formula  space group  method  Seebeck coefficient α at 600 K without doping [μV/K]
tetragonal ordered PtSe0.25S0.75  P-4m2, #115  HSE06 + SOC  -258